Computed values

When Sr6Bi2AsN (space group P21/c) is calculated with r²SCAN shifted to the HSE06 gap+SOC, the RI (long-wavelength limit) is 3.06, the clamped-ion dielectric permittivity ε(∞) is 9.36, the refractive index at 589 nm is 3.69, the birefringence Δn at long wavelengths is 0.069, the birefringence value (Δn) at λ = 589 nm is 0.095 and the photon energy hν at the 1 per micron onset of direct absorption is 0.79 eV.
We ran r²SCAN+rVV10 shifted to the HSE06 gap on B2F4 (space group No. 14) and found that its RI (long-wavelength limit) is 1.41, its clamped-ion dielectric permittivity ε(∞) is 1.99, its refractive index at 589 nm is 1.42, its birefringence Δn at long wavelengths is 0.047, its birefringence value (Δn) at λ = 589 nm is 0.048 and its reciprocal dispersive power is 77.